Simulation summary

According to r2SCAN+rVV10, tetragonal Ru2VO7 (P42/mmc) has a formation energy of -1.5 eV atom⁻¹.

According to DFT-r2SCAN, monoclinic Li3WO4(OH) (Cc) has a formation energy of -2.2 eV atom⁻¹.

At the DFT-HSE06 level, monoclinic Rb3AsTeSeS2 (P21/c) shows a formation energy of -0.9 eV atom⁻¹.

According to DFT-r2SCAN, VPd5Cu2 (P4/mmm) has a formation energy of -0.2 eV atom⁻¹.

According to DFT-r2SCAN, LaTa5N4 (C2/m) has a formation energy of -1.1 eV atom⁻¹.

At the DFT-r2SCAN level, monoclinic Ag3ScGeO5 (Cm) (spin-restricted) shows a formation energy of -1.6 eV atom⁻¹.

At the r2SCAN+rVV10 level, RhTaMoO7 (P21) shows a formation energy of -2.1 eV atom⁻¹.

At the r2SCAN+rVV10 level, orthorhombic Cr2RuSb6 (Pnnm) shows a formation energy of -0.1 eV atom⁻¹.

At the r2SCAN+U level, monoclinic Cr2O(PO4) (C2/c) shows a formation energy of -2.3 eV atom⁻¹.

At the PBE0 level, hexagonal FeRhO3 (P63/mmc) shows a formation energy of -1.3 eV atom⁻¹.

At the r2SCAN+rVV10 level, trigonal SnMoN (P-3) shows a formation energy of -0.3 eV atom⁻¹.

According to r2SCAN+rVV10, triclinic Mn2Au3Sb3 (P-1) has a formation energy of -0.2 eV atom⁻¹.

According to r2SCAN+rVV10, SeO2 (P42/mbc) (no spin) has a formation energy of -0.8 eV atom⁻¹. As measured, SeO2 (P42/mbc) has a formation enthalpy of -225.4 kJ/mol (298 K).

At the DFT-r2SCAN level, Lu2Ta3ReRu8OsSn5 (I-4m2) shows a formation energy of -0.4 eV atom⁻¹.

According to DFT-r2SCAN, orthorhombic Ag2PtZrO5 (Pnma) has a formation energy of -1.5 eV atom⁻¹.

At the DFT-r2SCAN level, Sr2Mg3S5 (C2/m) shows a formation energy of -1.9 eV atom⁻¹.

At the DFT-r2SCAN level, cubic Ti6IrCu (Fm-3m) (spin-restricted) shows a formation energy of -0.2 eV atom⁻¹.

According to DFT-r2SCAN, tetragonal MnZnGe (P4/nmm) has a formation energy of -0.1 eV atom⁻¹.

At the DFT-r2SCAN level, hexagonal Zr2Mn3Au (P63/mmc) shows a formation energy of -0.3 eV atom⁻¹.

At the DFT-r2SCAN level, monoclinic Sr2Al2O5 (P21/c) shows a formation energy of -3.2 eV atom⁻¹.

According to r2SCAN+rVV10, triclinic TiSn2SiS6 (P-1) (spin-restricted) has a formation energy of -0.9 eV atom⁻¹.

At the r2SCAN+rVV10 level, tetragonal Al3NTe3 (P4/m) shows a formation energy of -0.7 eV atom⁻¹.

At the DFT-r2SCAN level, orthorhombic TaNiAs (Pnma) shows a formation energy of -0.5 eV atom⁻¹.

According to DFT-r2SCAN, ScSnF7 (Imma) has a formation energy of -3.3 eV atom⁻¹.

According to r2SCAN+rVV10, rhombohedral Sn2Sb3 (R-3m) has a formation energy of 0.0 eV atom⁻¹.

According to DFT-r2SCAN, triclinic Cu2Be2GeO5 (P1) has a formation energy of -1.8 eV atom⁻¹.

According to r2SCAN+U+rVV10, AuVCl6 (P-1) has a formation energy of -0.9 eV atom⁻¹.

At the r2SCAN+U level, rhombohedral Mn2FeRuO6 (R3) shows a formation energy of -1.7 eV atom⁻¹.

At the DFT-r2SCAN level, Ca3NbO5 (P21/c) shows a formation energy of -3.1 eV atom⁻¹.

At the r2SCAN+rVV10 level, triclinic Ge2WO7 (P-1) shows a formation energy of -2.0 eV atom⁻¹.

At the r2SCAN+rVV10 level, monoclinic Er2TiS5 (P21/m) shows a formation energy of -2.0 eV atom⁻¹.

According to DFT-r2SCAN, Hf4NiB (C2/m) has a formation energy of -0.4 eV atom⁻¹.